Computed values

PBEsol on r2SCAN+rVV10 geometries gives a freestanding ZrO2 membrane with (110) faces and 6 cation layers, derived from the centrosymmetric Pbcn polymorph (indexing cell: 5.0 × 5.6 × 5.2 Å, adsorbates: none, symmetry: constrained) (remark: not checked against measurements; the Pbcn crystal isn't quite a minimum; keeps its phase only while its symmetry is held) a surface energy σ (mean of both faces) of 1.38 J/m², a ΔE_tot w.r.t. the bulk P21/c phase of 440.8 meV per cation and a magnitude of the vacuum-level offset between the two faces of 0.00 eV. G₀W₀@r2SCAN + r2SCAN+rVV10 relaxation energies gives an aluminum interstitial defect in cubic cadmium telluride (remark: a lower state may be missing; spin-orbit coupling matters here, and is left out; a charge may not be stable; the guest may have taken a host atom's site; not converged with the cell's size; not checked against measurements) a triple donor level (2+/3+) above Ev of 0.90 eV and a double donor level (+/2+) above Ev of 0.91 eV. optB88-vdW//rev-vdW-DF2 gives Ru(acac)2(CO)2 adsorbed on Al-terminated RuAl(100) precovered with 22.3 Ru per nm² (1.61 nm² cell, acac: acetylacetonate) (remark: the same calculation in rev-vdW-DF2 missed its lab check on clean surfaces; the program warned about an electronic state; the search may have missed a lower arrangement of the layer; it binds differently on the clean surface) an adsorption energy difference from the bare surface (positive if weaker) of -0.30 eV. HSE06-D3(BJ)//r2SCAN+rVV10 gives the reaction Zr(OCH3)* + F* + Si(CH3)3(OCH3)(g) → Zr(OCH3)2* + SiF(CH3)3(g) at a top Zr atom (originally bonded to 6 F; already out on the surface, 6.4 Å from its lattice site) on F-terminated m-ZrO2(-111) (18.0 F nm⁻²) (surface: rebuilt, cell area: 1.33 nm²) (remark: not checked against measurements; includes a rearrangement of the surface; the surface has many rebuilt forms, and lower ones may exist; the surface is metastable, as it has a lower form) an energy of reaction for ligand uptake of -0.56 eV. PBEsol on HSE06 geometries predicts that the lithium-sulfur pair (Li_Ga–S_O) in monoclinic gallium oxide (charge -1, spin 1/2, on the Ga site with 4 O at a mean 1.84 Å and the O site with 3 Ga at a mean 1.91 Å, about Cs symmetry, nucleus: Ga with 4 O at 1.79 to 1.88 Å, 3.36 Å from the atom with the most spin, mean of 2 alike) (remark: this charge is never the stable one; the isotropic part lacks core polarization) has an A_iso(⁶⁹Ga) of -13.8 MHz and a Ga-69 dipolar hyperfine constant A_dip (A∥ = A_iso + 2A_dip) of 0.45 MHz. r2SCAN+rVV10 predicts that a PbTiO3(001) thin-film capacitor (polar tetragonal P4mm phase) with Co-terminated CoAl(001) electrodes at zero bias (short circuit) (16 cation-plane slab terminated by TiO2 at the bottom and PbO at the top, CoAl electrodes (CsCl structure type) strained in-plane to the film, abrupt interfaces, single-domain polarization) (remark: not checked against measurements; carriers spilled into the film in r2SCAN+rVV10, so barriers and fields reflect a pinned band edge, not the interface) has a top-electrode bias that makes the up and down polarization states degenerate, to first order of -0.26 V. B3LYP-D4/C-PCM predicts that the aqueous oxidation of the Si-Si bond of SiF3-SiH2CH3 (a cluster model of carbon-doped silicon) by peracetic acid (3 further explicit waters, etchant at 1 mol/L, multistep oxidation) (remark: this method missed its lab check) has a free energy difference at 25 °C between the two points that fix the ωB97M-V barrier (upper minus lower) of 36.2 kJ/mol. RPBE//r2SCAN+rVV10 predicts that the etch step XeF2(g) → 2 F (each on 1 Ga) + Xe (near the surface, with no covalent bond to it) (XeF2 breaking its Xe-F bond) on clean GaSb(110) surface (periodic slab with a lateral area of 1.58 nm²) (remark: not checked against measurements) has an energy of reaction (infinitely separated reactants to product) of -4.26 eV. ωB97M-V//r2SCAN+rVV10 gives the reaction La(CH3CN)* + CH3CN(g) → La(CH3CN)2* at a top La atom (originally bonded to 9 F) on LaF3(0001) facet (lateral cell area of 1.33 nm²) (remark: not checked against measurements; a state may be metastable) an energy of reaction for ligand uptake of -0.01 eV. transition-state theory on r2SCAN+rVV10 gives the reaction Si-CH3 + CH3OH → Si-OCH3 + CH4 of one molecule with one Si-CH3 bond in organosilicate glass (SiCOH) with CH3/Si = 1/3 (Si30C10O55H30 model) (representative scissile bond of 1.84 Å, attacked Si center bearing 3 O and 1 C, departing C bearing 3 H and 1 Si, angled 109°, 111° and 112° from that bond) (remark: not checked against measurements; the glass is a bond-switching model; no tunnelling or back reaction) a log10 prefactor (s⁻¹, incl. ZPE term, 25 °C) of 14.6, a decadic logarithm of the rate coefficient in s⁻¹ for a molecule in the site neighbouring the bond at 400 °C of -1.1, a reaction rate per bond at 400 °C in equilibrium with a gas reservoir at 1 bar (log10 of the value in s⁻¹) of -6.9, a log10 prefactor (s⁻¹, incl. ZPE term, 400 °C) of 13.4, a decadic logarithm of the rate coefficient in s⁻¹ for a molecule in the site neighbouring the bond at 900 °C of 4.8 and a reaction rate per bond at 900 °C in equilibrium with a gas reservoir at 1 bar (log10 of the value in s⁻¹) of -1.9. r2SCAN+rVV10 predicts that V-doped rutile TiO2 (4 V on Ti sites and 1 Ti vacancy per 16 formula units) (most stable of the configurations tested, unstressed, C2 space group) (remark: not checked against measurements) has an average length of the bonds to vanadium of 1.760 Å, a minimum first-shell bond length R_min of V of 1.639 Å, an effective co-ordination number of vanadium of 3.7, a max. V displacement from ideal site of 0.26 Å, an average length of the bonds to titanium of 1.946 Å and a minimum first-shell bond length R_min of Ti of 1.850 Å. DFT-r2SCAN predicts that an added Ru atom in a-GeO2 (in the 0 charge state, mean over the most stable site of each cell) (remark: this method missed its lab check; a learned potential made the glass) has a shortest Ru–X distance (X = any atom) of 1.88 Å. RPBE on rescaled r2SCAN geometries gives an oxygen interstitial defect in orthorhombic ZrSi2 (zirconium disilicide) (Cmcm, orthorhombic) (O absorbed from O2 gas into its preferred site, coordinated to 1 Si and 1 Zr) (remark: not checked against measurements) a dissolution energy neglecting zero-point vibrations of -0.88 eV and a solution energy including r2SCAN zero-point energy of -0.84 eV. optB88-vdW//rev-vdW-DF2 gives Al(C2H5)2Cp adsorbed on Al-terminated NiAl(100) (remark: the same calculation in rev-vdW-DF2 missed its lab check; an adsorbate's ring lies on the surface, and has nearly left its metal) a formation energy (against Al(C2H5)2Cp(g)) of -2.99 eV and an energy of formation from Al(s), CH4(g) and H2(g) of 5.43 eV. DFT-r2SCAN predicts that monoclinic β-Ga2O3 (C2/m) with 2.5% of the Ga atoms replaced by Ta (9.5×10²⁰ cm⁻³) (periodic neutral doping, 6 O neighbour shell, cell fixed at the r2SCAN lattice of the undoped host, local symmetry m) (remark: not checked against measurements) has a ⟨Δa/a⟩ expected on full cell relaxation of 0.411 %, a linear strain along a after variable-cell relaxation of 0.314 %, an εb, dopant-induced strain along b with the cell relaxed of 0.578 %, an out-of-plane strain normal to a and b after variable-cell relaxation of 0.342 %, a fractional lattice constant change divided by dopant number density of 4.32 Å^3 and a theoretical lattice-strain contribution to the doping-induced band gap change of -0.097 eV. r2SCAN+rVV10 predicts that the reaction B-O + HBr → B-Br + H-O of one molecule with one B-O bond in B/P co-doped amorphous silica (3 B and 2 P per 14 Si, Si28B6P4O75 supercell) (local environment of one typical 1.38 Å bond: 3 O around the attacked B, 1 B and 1 P around the departing O, with a 142° bond angle at the latter) (remark: this method missed its lab check on reaction energies; the glass is a bond-switching model) has a ΔG of reaction at 25 °C, 1 bar per gas of 1.42 eV, a ΔG of reaction at 400 °C, 1 bar per gas of 2.01 eV and a ΔG of reaction at 900 °C, 1 bar per gas of 2.76 eV.